Within PET-OMat-S (machine-learned potential), Ru3Co2Al5 in R-3m is found to have a modulus of rigidity (Hill average) of 105.4 GPa, a Hill-averaged Young's modulus of 266.0 GPa, an elastic tensor component C11 of 333.8 GPa, an elastic tensor component C12 of 116.7 GPa, an elastic tensor component C13 of 106.4 GPa and an elastic tensor component C33 of 346.0 GPa. Within GGA-PBEsol, 2H-silver aluminate is found to have a modulus of rigidity (Hill average) of 64.18 GPa, a Hill-averaged Young's modulus of 171.2 GPa, an elastic tensor component C11 of 303.2 GPa, an elastic tensor component C12 of 86.02 GPa and an elastic tensor component C13 of 73.59 GPa. HfZnGa2 in P4/mmm was studied in MACE-MPA-0 (machine-learned potential), where its modulus of rigidity (Hill average) equals 66.77 GPa, its Hill-averaged Young's modulus equals 170.8 GPa, its elastic tensor component C11 equals 200.1 GPa, its elastic tensor component C12 equals 88.07 GPa, its elastic tensor component C13 equals 93.81 GPa and its elastic tensor component C33 equals 207.0 GPa. Within EAM (force field), Fe4CoAl5 in P4/mmm is found to have a modulus of rigidity (Hill average) of 38.95 GPa, a Hill-averaged Young's modulus of 102.0 GPa, an elastic tensor component C11 of 114.3 GPa, an elastic tensor component C12 of 78.32 GPa, an elastic tensor component C13 of 77.23 GPa and an elastic tensor component C33 of 108.7 GPa.